α-cristobalite SiO2(101) with 4.9 single silanols per nm², etch step (*O)SiF3 + COF2(g) → *OCOF + SiF4(g) (COF2 breaking the last Si-O back bond; once the site has reacted with 2 HF), 1.63 nm² cell by r²SCAN+rVV10 → vacuum-referenced highest occupied eigenvalue of the slab prior to the step -8.26 eV, vacuum-referenced lowest unoccupied eigenvalue of the slab prior to the step -1.62 eV, outward dipole moment of the cell at the TS relative to the unreacted surface -0.24 e Å
(2×1) Si(100) with H on every dimer atom, one each, plus 5.1 adsorbed HCl per nm², 1.18 nm² supercell by r²SCAN+rVV10 (remark: a rebuilt layer, which a real surface needn't reach; this method missed its lab check on level shifts) → slab VBM vs. vacuum -5.83 eV, LUMO energy of the slab with respect to the vacuum level -4.16 eV